First-principles data

## AsBi3P2 [Cm]
HSE06+D3(BJ) results
E_form: 0.12 eV/atom